First-principles data

Formula & Symmetry & Method & Bulk modulus [GPa] \\
\hline
SbNbTe$_{4}$ & No. 74 & PET-OMAD-S (machine-learned potential) & 24 \\